Computed values

- ruthenium in place of an tungsten atom in amorphous W39Si23N38, mean value over the sites sampled: DFT (r2SCAN) (remark: not checked against measurements; a learned potential made the glass; some hops differ from the host atom's; sites were chosen for an easy hop of the host's atom) binding energy to a neighbouring W vacancy (positive if they attract) 0.10 eV
- platinum in place of an tungsten atom in amorphous W64B20N16, mean value over the sites sampled: RPBE on r2SCAN geometries (remark: not checked against measurements; a learned potential made the glass; sites were chosen for an easy hop of the host's atom) binding energy to a neighbouring W vacancy (positive if they attract) 0.33 eV, barrier to hop into a neighbouring W vacancy 0.40 eV, activation energy of the vacancy hop relative to W's own (barrier difference less binding) -0.69 eV
- Ga on W's site in amorphous Ta40W35Si25, mean over sites: RPBE on r2SCAN geometries (remark: not checked against measurements; a learned potential made the glass; only 1 site gave a value; sites were chosen for an easy hop of the host's atom) binding energy to a neighbouring W vacancy (positive if they attract) 0.14 eV, barrier to hop into a neighbouring W vacancy 1.59 eV, activation energy of the vacancy hop relative to W's own (barrier difference less binding) -1.14 eV
- platinum in place of an tungsten atom in amorphous WN, mean value over the sites sampled: PBEsol on r2SCAN geometries (remark: not checked against measurements; a learned potential made the glass; some hops differ from the host atom's; some hops don't start from their lowest state; only 2 sites gave a value; sites were chosen for an easy hop of the host's atom) binding energy to a neighbouring W vacancy (positive if they attract) -0.68 eV
- zinc in place of an tungsten atom in amorphous W39Si23N38, mean value over the sites sampled: DFT (r2SCAN) (remark: not checked against measurements; a learned potential made the glass; some hops don't start from their lowest state; only 1 site gave a value; sites were chosen for an easy hop of the host's atom) binding energy to a neighbouring W vacancy (positive if they attract) 1.13 eV, activation energy of the vacancy hop relative to W's own (barrier difference less binding) -1.93 eV
- Mg on W's site in amorphous Ru46W28N26, mean over sites: DFT (r2SCAN) (remark: not checked against measurements; a learned potential made the glass; only 2 sites gave a value; sites were chosen for an easy hop of the host's atom) binding energy to a neighbouring W vacancy (positive if they attract) -0.30 eV, barrier to hop into a neighbouring W vacancy 0.20 eV, activation energy of the vacancy hop relative to W's own (barrier difference less binding) -0.80 eV
- indium in place of an tungsten atom in amorphous Ru46W28N26, mean value over the sites sampled: PBEsol on r2SCAN geometries (remark: not checked against measurements; a learned potential made the glass; only 1 site gave a value; sites were chosen for an easy hop of the host's atom) binding energy to a neighbouring W vacancy (positive if they attract) -0.65 eV, activation energy of the vacancy hop relative to W's own (barrier difference less binding) 0.49 eV
- potassium in place of an tungsten atom in amorphous WN, mean value over the sites sampled: DFT (r2SCAN) (remark: not checked against measurements; a learned potential made the glass; only 1 site gave a value; sites were chosen for an easy hop of the host's atom) binding energy to a neighbouring W vacancy (positive if they attract) 0.23 eV